First-principles data

formula & symmetry & system & method & remark & result \\
\hline
AgIrMo2Ru10W2 & #44 & - & r2SCAN & - & N(E) within ~0.4 eV of E_F 0.713 states/eV per atom; mixing energy relative to WMoRu5Ag and WMoRu5Ir in the Amm2 structure -11.01 meV atom⁻¹ \\
Zr3Ti3V4Si6 & Amm2 & neutral V interstitial, 32-atom cell & HSE06 & - & N(E) within ~0.4 eV of E_F 0.394 states/eV per atom \\
AsFe3 & #223 & - & r2SCAN+rVV10 & - & N(E) within ~0.4 eV of E_F 0.545 states/eV per atom; spin polarization near the Fermi level -34.67 %; highest spin moment of any atom 2.755 μB \\
Ga2In5Sn4 & #12 & - & PBEsol & - & N(E) within ~0.4 eV of E_F 0.459 states/eV per atom \\
CuO2Sr & #63 & - & mBEEF & - & N(E) within ~0.4 eV of E_F 0.175 states/eV per atom \\
Fe4MoPt & #216 & Pb_Mo defect, 1 of 4 replaced & r2SCAN+rVV10 & doubtful & N(E) within ~0.4 eV of E_F 0.681 states/eV per atom; spin polarization near the Fermi level -34.31 %; total spin magnetic moment of the cell 38.14 μB; highest spin moment of any atom 2.719 μB \\
AlGaRu4Sc2 & #123 & Sn_Ga defect, 1 of 4 replaced & MVS & - & N(E) within ~0.4 eV of E_F 0.963 states/eV per atom \\
1T-TiS2 & P-3m1 & - & rVV10 & - & N(E) within ~0.4 eV of E_F 0.247 states/eV per atom \\
MoSe10Ta4 & #8 & Sb_Ta defect (site 3 of 4), 1 of 12 replaced & r2SCAN-L & - & N(E) within ~0.4 eV of E_F 0.490 states/eV per atom \\
NiInSn & F-43m & - & HSE06 & - & N(E) within ~0.4 eV of E_F 0.313 states/eV per atom; mixing energy relative to NiSn2 and NiIn2 in the Fm-3m structure -45.22 meV atom⁻¹ \\
Cu3Ni2Sc3 & #189 & - & r2SCAN & - & N(E) within ~0.4 eV of E_F 0.681 states/eV per atom \\
Sc4Ru2GaSn & R-3m & - & r2SCAN & - & N(E) within ~0.4 eV of E_F 0.474 states/eV per atom \\
NbPd14Sc & #123 & neutral V_Pd defect (site 4 of 5), 32-atom supercell & r2SCAN & - & N(E) within ~0.4 eV of E_F 0.886 states/eV per atom \\
In2NNi6 & #123 & neutral H_i defect, 36-atom supercell & PBEsol & - & N(E) within ~0.4 eV of E_F 0.701 states/eV per atom \\
C8Hf5Zr3 & #156 & neutral V_C defect (site 8 of 8), 48-atom supercell & MS-PBEl & - & N(E) within ~0.4 eV of E_F 0.217 states/eV per atom \\
Cu2O5Ru & #12 & neutral Cu_Ru defect, 32-atom supercell & r2SCAN & - & N(E) within ~0.4 eV of E_F 0.550 states/eV per atom \\
B2CrO6Zn & #148 & neutral V_Cr defect, 40-atom supercell & r2SCAN+rVV10 & - & N(E) within ~0.4 eV of E_F 0.265 states/eV per atom; spin polarization near the Fermi level 96.55 %; total spin magnetic moment of the cell 2 μB; highest spin moment of any atom 1.712 μB \\
4H-niobium diselenide & #187 & Te_Se defect (site 3 of 4), 1 of 24 replaced & vdW-DF2 & - & N(E) within ~0.4 eV of E_F 0.774 states/eV per atom \\
Ba2CaMg3 & P4/mmm & neutral Ba vacancy, 24-atom cell & LDA & - & N(E) within ~0.4 eV of E_F 0.886 states/eV per atom \\
Rh2Si & Pnma & Al substituting for Si, 1 in 8 & r2SCAN+SOC & - & N(E) within ~0.4 eV of E_F 0.633 states/eV per atom \\
SSc4Se5 & #12 & P_Se defect (site 1 of 3), 1 of 15 replaced & HSE06 & - & N(E) within ~0.4 eV of E_F 0.118 states/eV per atom \\
Cr3SiZr2 & #194 & Ti_Cr defect, 1 of 18 replaced & r2SCAN+rVV10 & - & N(E) within ~0.4 eV of E_F 0.927 states/eV per atom \\
AsBBaIr2 & #107 & - & HSE06 & - & N(E) within ~0.4 eV of E_F 0.230 states/eV per atom \\
PdSi2 & #58 & - & AM05 & doubtful: the k-mesh, or the interpolation on it, may be too coarse & N(E) within ~0.4 eV of E_F 0.325 states/eV per atom \\
Pt4S3Se4Te & #8 & - & rVV10 & doubtful: it relaxed to a cell whose proportions differ from the given one's by over 8% & N(E) within ~0.4 eV of E_F 0.263 states/eV per atom \\
AgB2Ba2O6 & #12 & - & HISS & - & N(E) within ~0.4 eV of E_F 0.094 states/eV per atom \\
HfN4TaTi2 & #156 & Zr_Ta defect (site 1 of 2), 16.7% Zr substitution & HSE06 & doubtful: the cell isn't fully relaxed & N(E) within ~0.4 eV of E_F 0.271 states/eV per atom \\
Rh2SiTi & #139 & neutral Si_Rh defect, 32-atom supercell & BEEF-vdW & - & N(E) within ~0.4 eV of E_F 0.552 states/eV per atom \\
Ta7In & Cmmm & - & r2SCAN & - & N(E) within ~0.4 eV of E_F 0.800 states/eV per atom \\
CrRu3 & #187 & Mo_Cr defect, 1 of 9 replaced & r2SCAN & - & N(E) within ~0.4 eV of E_F 0.999 states/eV per atom \\
Cu6NiZn & #123 & Pt_Cu defect (site 1 of 2), 1 of 24 replaced & PBEsol & - & N(E) within ~0.4 eV of E_F 0.396 states/eV per atom \\
CaPtSn & P31m & Zn substituting for Sn, 1 in 9 & r2SCAN & - & N(E) within ~0.4 eV of E_F 0.431 states/eV per atom \\